{"compound": "non-crystalline InGaZnO4", "system": "O atom (bonded to 1 Ga and 2 Zn; 3.76 Å from the defect) at an O vacancy (charge 0; the missing O was bonded to 3 In and 1 Ga; nearest metals In at 1.8 Å, In at 2.0 Å, In at 2.2 Å, Ga at 2.4 Å and Ga at 3.3 Å)", "method": "HSE06 on r2SCAN geometries", "remark": "such values missed their lab check; a learned potential made the glass", "oxygen-17 quadrupolar coupling C_Q [MHz]": 4.50}